Simulation summary

formula, system, method, remark, static permittivity perpendicular to c (at fixed strain), static permittivity along c (at fixed strain)
Sr-Ge co-doped wurtzite GaN with 4.17% Sr and 4.17% Ge on the cation sites, "fully relaxed, single Ga₄₄Sr₂Ge₂N₄₈ SQS", r2SCAN+rVV10, not checked against measurements, 9.93, 11.00
Be-Ti co-doped wurtzite AlN with 4.17% Be and 4.17% Ti on the cation sites, "fully relaxed, single Al₄₄Be₂Ti₂N₄₈ SQS", LDA, -, 8.57, 10.40
wurtzite ZnO with Mn on 16.7% of the cation sites, "stress-free, one quasi-random Zn40Mn8O48 cell", HSE06, not checked against measurements, 8.24, 9.19
wurtzite Zn0.67Mg0.33O with Sc on 8.33% of the cation sites and compensating vacancies on 4.17% of the cation sites, "stress-free, one quasi-random Zn26Mg16Sc4O48 cell", r²SCAN, not checked against measurements, 7.44, 11.40
Be-Ge co-doped wurtzite GaN with 25% Be and 25% Ge on the cation sites, "fully relaxed, single Ga₂₄Be₁₂Ge₁₂N₄₈ SQS", LDA, not checked against measurements, 10.18, 11.18